Simulation summary

[r²SCAN+rVV10] amorphous Si₃N₄ with 4.3 F and 4.3 NH per nm², with adsorbed WF₆, coverage 0.86 per nm², intact (remark: one small patch, and a learned potential made the glass; the surface is metastable, as it has a lower form; at best metastable, as a reacted form is lower in r2SCAN+rVV10): shortest W-N bond length between adsorbate and surface = 2.28 Å, shortest hydrogen bond donated by surface N-H groups, H···F distance = 2.19 Å, largest change in W-F bond length on adsorption = 0.064 Å